{"compound": "Pb3O4", "space_group": "P42/mbc", "method": "r²SCANh", "ion-clamped dielectric constant": 4.94, "lowest optical phonon frequency at Γ [cm⁻¹]": 35, "frequency of the highest optical mode at the Γ point (LO–TO splitting included) [cm⁻¹]": 575}
{"compound": "LuVO3 perovskite", "method": "HSE06, on the structure from r²SCAN+U", "ion-clamped dielectric constant": 4.70}
{"compound": "chalcopyrite zinc silicon diarsenide", "space_group": "I-42d", "measured": "electronic permittivity = 10.308 (in the basal plane)", "method": "r²SCANh", "ion-clamped dielectric constant": 10.21, "lowest optical phonon frequency at Γ [cm⁻¹]": 83, "frequency of the highest optical mode at the Γ point (LO–TO splitting included) [cm⁻¹]": 417}
{"compound": "orthorhombic BaTiOF4", "space_group": "Pca21", "method": "HSE", "ion-clamped dielectric constant": 2.57, "lowest optical phonon frequency at Γ [cm⁻¹]": 32, "frequency of the highest optical mode at the Γ point (LO–TO splitting included) [cm⁻¹]": 924}
{"compound": "monoclinic Fe2P3O10", "space_group": "P21/m", "method": "HSE06, on the structure from r²SCAN+U", "ion-clamped dielectric constant": 4.64}
{"compound": "tetragonal ordered Ga0.5Al0.5Sb", "space_group": "P-4m2", "method": "HSEsol", "ion-clamped dielectric constant": 11.71, "lowest optical phonon frequency at Γ [cm⁻¹]": 64, "frequency of the highest optical mode at the Γ point (LO–TO splitting included) [cm⁻¹]": 347}
{"compound": "rhombohedral Sr3Ga2O6", "space_group": "R-3", "method": "r²SCANh", "ion-clamped dielectric constant": 3.09, "lowest optical phonon frequency at Γ [cm⁻¹]": -87, "frequency of the highest optical mode at the Γ point (LO–TO splitting included) [cm⁻¹]": 830}
{"compound": "monoclinic CaGe4O9", "space_group": "C2", "method": "r²SCAN", "ion-clamped dielectric constant": 3.29, "lowest optical phonon frequency at Γ [cm⁻¹]": 102, "frequency of the highest optical mode at the Γ point (LO–TO splitting included) [cm⁻¹]": 924}
{"compound": "triclinic Sr2Sc2(B2O5)(BO3)2", "space_group": "P-1", "method": "r²SCAN0", "ion-clamped dielectric constant": 2.93, "lowest optical phonon frequency at Γ [cm⁻¹]": 70, "frequency of the highest optical mode at the Γ point (LO–TO splitting included) [cm⁻¹]": 1538}
{"compound": "orthorhombic BaLu2O4", "space_group": "Pnma", "method": "r²SCANh", "ion-clamped dielectric constant": 3.92, "lowest optical phonon frequency at Γ [cm⁻¹]": 52, "frequency of the highest optical mode at the Γ point (LO–TO splitting included) [cm⁻¹]": 589}
{"compound": "Na3ErI6", "space_group": "C2", "method": "r²SCAN", "ion-clamped dielectric constant": 3.49}
{"compound": "orthorhombic Rb4SnO3", "space_group": "Pbca", "method": "HSEsol", "ion-clamped dielectric constant": 3.34}
{"compound": "trigonal CdSb2O6", "space_group": "P-31m", "method": "HSE", "ion-clamped dielectric constant": 3.60, "lowest optical phonon frequency at Γ [cm⁻¹]": 117, "frequency of the highest optical mode at the Γ point (LO–TO splitting included) [cm⁻¹]": 717}
{"compound": "zinc-blende Ge0.5Si0.5", "method": "r²SCAN", "ion-clamped dielectric constant": 12.95, "lowest optical phonon frequency at Γ [cm⁻¹]": 416, "frequency of the highest optical mode at the Γ point (LO–TO splitting included) [cm⁻¹]": 416}
{"compound": "orthorhombic Ca2GeO4 (dicalcium germanate)", "space_group": "Pnma", "method": "PBE0", "ion-clamped dielectric constant": 2.86, "lowest optical phonon frequency at Γ [cm⁻¹]": 71, "frequency of the highest optical mode at the Γ point (LO–TO splitting included) [cm⁻¹]": 820}
{"compound": "Ag2CuAsS4", "space_group": "Pmn21", "method": "r²SCAN", "ion-clamped dielectric constant": 9.41, "lowest optical phonon frequency at Γ [cm⁻¹]": 33, "frequency of the highest optical mode at the Γ point (LO–TO splitting included) [cm⁻¹]": 381, "mean wavenumber of the polar vibrational modes [cm⁻¹]": 118}
{"compound": "alpha-caesium chloride", "space_group": "Pm-3m", "measured": "electronic permittivity = 2.6 (table mostly at 300 K)", "method": "PBE0", "ion-clamped dielectric constant": 2.63, "lowest optical phonon frequency at Γ [cm⁻¹]": 81, "frequency of the highest optical mode at the Γ point (LO–TO splitting included) [cm⁻¹]": 150}
{"compound": "monoclinic ordered Sr0.5Ca0.5O2", "space_group": "C2", "method": "r²SCANh", "ion-clamped dielectric constant": 2.99, "lowest optical phonon frequency at Γ [cm⁻¹]": 133, "frequency of the highest optical mode at the Γ point (LO–TO splitting included) [cm⁻¹]": 923}
{"compound": "Ruddlesden–Popper Ba3Zr2O7", "method": "r²SCAN", "ion-clamped dielectric constant": 4.27, "lowest optical phonon frequency at Γ [cm⁻¹]": 67, "frequency of the highest optical mode at the Γ point (LO–TO splitting included) [cm⁻¹]": 678}
{"compound": "anatase TiO2", "space_group": "I41/amd", "measured": "electronic permittivity = 6.25 (anatase, at 600 nm)", "method": "r²SCAN", "ion-clamped dielectric constant": 6.01, "lowest optical phonon frequency at Γ [cm⁻¹]": 137, "frequency of the highest optical mode at the Γ point (LO–TO splitting included) [cm⁻¹]": 860, "ω_min of the polar optical modes [cm⁻¹]": 238, "zero-frequency birefringence": 2.36}
{"compound": "rhombohedral MgHfO3 (magnesium hafnate)", "space_group": "R3c", "method": "r²SCAN", "ion-clamped dielectric constant": 3.84, "lowest optical phonon frequency at Γ [cm⁻¹]": 160, "frequency of the highest optical mode at the Γ point (LO–TO splitting included) [cm⁻¹]": 762}
{"compound": "orthorhombic LuGaO3", "method": "HSE", "ion-clamped dielectric constant": 4.01, "lowest optical phonon frequency at Γ [cm⁻¹]": 77, "frequency of the highest optical mode at the Γ point (LO–TO splitting included) [cm⁻¹]": 682}
{"compound": "tetragonal AgMg2AlTe4", "space_group": "I-42m", "method": "r²SCANh", "ion-clamped dielectric constant": 5.79, "lowest optical phonon frequency at Γ [cm⁻¹]": 41, "frequency of the highest optical mode at the Γ point (LO–TO splitting included) [cm⁻¹]": 327}
{"compound": "Sr3IrO6", "space_group": "P21/c", "method": "HSE06, on the structure from r²SCAN", "ion-clamped dielectric constant": 4.59}
{"compound": "Li2CaGeO4", "space_group": "I-42m", "method": "r²SCAN", "ion-clamped dielectric constant": 3.13, "lowest optical phonon frequency at Γ [cm⁻¹]": 184, "frequency of the highest optical mode at the Γ point (LO–TO splitting included) [cm⁻¹]": 811, "mean wavenumber of the polar vibrational modes [cm⁻¹]": 254}
{"compound": "zinc-blende aluminium arsenide", "measured": "electronic permittivity = 8.16 (300 K)", "method": "HSEsol", "ion-clamped dielectric constant": 8.20, "lowest optical phonon frequency at Γ [cm⁻¹]": 365, "frequency of the highest optical mode at the Γ point (LO–TO splitting included) [cm⁻¹]": 406}
{"compound": "rhombohedral KNdO2", "space_group": "R-3m", "method": "r²SCANh", "ion-clamped dielectric constant": 3.37, "lowest optical phonon frequency at Γ [cm⁻¹]": 96, "frequency of the highest optical mode at the Γ point (LO–TO splitting included) [cm⁻¹]": 509}
{"compound": "rhombohedral Sn3WO6", "space_group": "R3", "method": "r²SCAN", "ion-clamped dielectric constant": 6.23, "lowest optical phonon frequency [cm⁻¹]": 59, "frequency of the highest optical mode at the Γ point (LO–TO splitting included) [cm⁻¹]": 840}
{"compound": "monoclinic Gd4Al4O11", "space_group": "Pm", "method": "PBEsol, on the structure from r²SCAN+rVV10", "ion-clamped dielectric constant": 7.25}
{"compound": "orthorhombic Li2SiO3 (dilithium metasilicate)", "space_group": "Cmc21", "method": "PBE0", "ion-clamped dielectric constant": 2.51, "lowest optical phonon frequency at Γ [cm⁻¹]": 210, "frequency of the highest optical mode at the Γ point (LO–TO splitting included) [cm⁻¹]": 1153}
{"compound": "calcite-type ScBO3", "space_group": "R-3c", "method": "r²SCAN0", "ion-clamped dielectric constant": 3.26, "lowest optical phonon frequency at Γ [cm⁻¹]": 199, "frequency of the highest optical mode at the Γ point (LO–TO splitting included) [cm⁻¹]": 1434}
{"compound": "CuPt-ordered Ga0.5Al0.5As", "space_group": "R3m", "method": "r²SCAN", "ion-clamped dielectric constant": 9.72}